First-principles data

beta-silicon nitride, point defect V_{Si}, μ_tot(q = -3) = 1 μB, μ_tot(q = -4) = 0 μB; r2SCAN meta-GGA (remark: an unsure charge correction; such barriers missed their lab check, and real ones can be far lower); Eb,n (classical, CC diagram, q = -3 before capture): 0.52 eV; Marcus barrier for conduction-band electron capture by the -3 charge state: 0.72 eV; Marcus hole-capture barrier, q = -4: 1.50 eV
baddeleyite-type hafnium oxide, point defect N_{i}, total magnetic moment 0 μB for q = +1 and 1 μB for q = 0, metastable configuration at q = 0; DD-r²SCAN (remark: depends on the cell's size; the carrier changes its orbital on the way; from an extrapolated curve; such barriers missed their lab check, and real ones can be far lower); Eb,n (classical, CC diagram, q = +1 before capture): 0.03 eV; Marcus barrier for conduction-band electron capture by the +1 charge state: 0.05 eV
quartz (silica) (space group No. 154), point defect Nb_{Si}, μ_tot(q = +1) = 0 μB, μ_tot(q = 0) = 1 μB; DD-r²SCAN (remark: the carrier changes its orbital on the way; from an extrapolated curve; such barriers missed their lab check, and real ones can be far lower); Eb,n (classical, CC diagram, q = +1 before capture): 1.39 eV
4H-silicon carbide (space group No. 186), point defect Se_{C}, at the h site of C, total magnetic moment 0 μ_B for q = +2 and 1 μ_B for q = +1; r2SCAN meta-GGA (remark: from an extrapolated curve; such barriers missed their lab check, and real ones can be far lower); Eb,n (classical, CC diagram, q = +2 before capture): 0.02 eV; Marcus barrier for conduction-band electron capture by the +2 charge state: 0.00 eV; Marcus hole-capture barrier, q = +1: 1.08 eV
GaN (gallium nitride), nearest-neighbor In_{Ga}–V_{N} pair, μ_tot(q = +2) = 1 μB, μ_tot(q = +1) = 0 μB; HSE06 hybrid DFT (remark: such barriers missed their lab check, and real ones can be far lower); Eb,n (classical, CC diagram, q = +2 before capture): 1.52 eV; Marcus barrier for conduction-band electron capture by the +2 charge state: 1.95 eV; classical barrier to hole trapping by the defect in charge state +1, from configuration-coordinate curves: 0.14 eV; Marcus hole-capture barrier, q = +1: 0.14 eV